Simulation summary

1. MnPdGe (P-62m), no spin: r2SCAN electronic density of states near the Fermi level (within about 0.4 eV) 1.277 states/eV per atom, energy relative to the FM-initialized state 2118 meV per Mn atom
2. W3ZrS4Se4 (P-6m2), -2.4% biaxial strain in the (0001) plane: PBE+D3(BJ) electronic density of states near the Fermi level (within about 0.4 eV) 0.282 states/eV per atom, energy relative to the unstrained structure 14.88 meV/atom, direction-averaged in-plane stress σip (positive for tension) -4.916 GPa
3. Mo4InSe8 (F-43m): PBEsol (remark: doubtful) electronic density of states near the Fermi level (within about 0.4 eV) 0.383 states/eV per atom, spin polarization near the Fermi level -20.91 %
4. Ca2In (No. 62), under biaxial strain of -1% in the (001) plane: PBEsol electronic density of states near the Fermi level (within about 0.4 eV) 0.780 states/eV per atom, energy relative to the unstrained structure 1.339 meV/atom, direction-averaged in-plane stress σip (positive for tension) -0.634 GPa
5. Cu4AlVO8 (P2/m): PBE electronic density of states near the Fermi level (within about 0.4 eV) 0.593 states/eV per atom, max. atomic spin moment ms 0.191 μ_B
6. CrN (I4/mmm), +1.5% shear strain between [110] and [001]: PBEsol (remark: doubtful) electronic density of states near the Fermi level (within about 0.4 eV) 0.631 states/eV per atom
7. Sn3As4 (Fd-3m): LAK (remark: doubtful) electronic density of states near the Fermi level (within about 0.4 eV) 0.383 states/eV per atom
8. HfNbTi2O8 (No. 6): PBEsol (remark: doubtful) electronic density of states near the Fermi level (within about 0.4 eV) 0.340 states/eV per atom, spin polarization near the Fermi level 33.11 %
9. CoNi4Si10 (No. 166): r2SCAN electronic density of states near the Fermi level (within about 0.4 eV) 0.213 states/eV per atom
10. ordered ZrSb1.25P0.75 (No. 6): PBE electronic density of states near the Fermi level (within about 0.4 eV) 0.266 states/eV per atom
11. CoNi3Cu8 (No. 221): PW91 electronic density of states near the Fermi level (within about 0.4 eV) 0.877 states/eV per atom, spin polarization near the Fermi level -25.02 %, max. atomic spin moment ms 1.621 μ_B
12. MoReS3Se (No. 156): r2SCAN+rVV10 electronic density of states near the Fermi level (within about 0.4 eV) 0.392 states/eV per atom, spin polarization near the Fermi level 31.52 %, max. atomic spin moment ms 0.701 μ_B
13. ZrTi3V2N6 (Pmm2), -0.8% biaxial strain in the (001) plane: PBEsol electronic density of states near the Fermi level (within about 0.4 eV) 0.562 states/eV per atom, energy relative to the unstrained structure 2.251 meV/atom, direction-averaged in-plane stress σip (positive for tension) -4.732 GPa
14. In6PAs2Sb3 (No. 8), under biaxial strain of -0.5% in the (100) plane: r2SCAN electronic density of states near the Fermi level (within about 0.4 eV) 0.391 states/eV per atom, energy relative to the unstrained structure 0.385 meV/atom, direction-averaged in-plane stress σip (positive for tension) -0.454 GPa
15. Au2Ag7Sn3 (No. 38), [010]–[100] shear strain: +1.2%: PBEsol (remark: doubtful) electronic density of states near the Fermi level (within about 0.4 eV) 0.283 states/eV per atom
16. NiCu8Sb3 (I-4m2), +0.5% uniaxial strain along [001]: PBEsol electronic density of states near the Fermi level (within about 0.4 eV) 0.374 states/eV per atom, energy relative to the unstrained structure 0.044 meV/atom, tension-positive uniaxial stress 0.557 GPa
17. HfTa5C6 (P-3m1): PBEsol electronic density of states near the Fermi level (within about 0.4 eV) 0.292 states/eV per atom
18. ordered ReS1.25Se0.75 (No. 6), under biaxial strain of -3% in the (001) plane: optB88-vdW electronic density of states near the Fermi level (within about 0.4 eV) 0.268 states/eV per atom
19. NbTi3O8 (No. 25), under biaxial strain of -1.2% in the (010) plane: PBE (remark: doubtful) electronic density of states near the Fermi level (within about 0.4 eV) 0.334 states/eV per atom
20. Ge2Si9C (No. 156): PBEsol electronic density of states near the Fermi level (within about 0.4 eV) 0.085 states/eV per atom
21. NbW3Te8 (Pmm2): optB88-vdW electronic density of states near the Fermi level (within about 0.4 eV) 0.377 states/eV per atom
22. ordered Ta0.375Nb0.625N (No. 6), under 8 GPa: PBEsol electronic density of states near the Fermi level (within about 0.4 eV) 0.194 states/eV per atom
23. NiCo3Si8 (No. 166), under 7.5 GPa: PBE electronic density of states near the Fermi level (within about 0.4 eV) 0.258 states/eV per atom
24. WTa3O8 (No. 65), under biaxial strain of +2% in the (001) plane: revPBE electronic density of states near the Fermi level (within about 0.4 eV) 0.421 states/eV per atom
25. Ta4MoS8 (No. 164): LDA electronic density of states near the Fermi level (within about 0.4 eV) 0.492 states/eV per atom
26. AlB2As3 (No. 36), under 16 GPa: PBE electronic density of states near the Fermi level (within about 0.4 eV) 0.071 states/eV per atom
27. Ga4Al3N4As3 (No. 8): PBE+D4 electronic density of states near the Fermi level (within about 0.4 eV) 0.060 states/eV per atom
28. monoclinic Nb6C5, under uniaxial strain of +1.2% in the [100] direction: PBEsol electronic density of states near the Fermi level (within about 0.4 eV) 0.351 states/eV per atom
29. alpha-titanium aluminum carbide 312, under uniaxial strain of +1% in the [11-20] direction: PBE electronic density of states near the Fermi level (within about 0.4 eV) 0.323 states/eV per atom, energy relative to the unstrained structure 1.248 meV/atom, tension-positive uniaxial stress 3.162 GPa
30. TaCuAl (No. 38), under 2 GPa: PBEsol electronic density of states near the Fermi level (within about 0.4 eV) 0.562 states/eV per atom
31. AuAgSn2 (P3m1): PBEsol electronic density of states near the Fermi level (within about 0.4 eV) 0.371 states/eV per atom
32. CoCrO4 (cobalt chromate) (No. 63), under biaxial strain of +2.4% in the (010) plane: PBE (remark: doubtful) electronic density of states near the Fermi level (within about 0.4 eV) 0.591 states/eV per atom, energy relative to the unstrained structure 43.87 meV/atom, direction-averaged in-plane stress σip (positive for tension) 9.184 GPa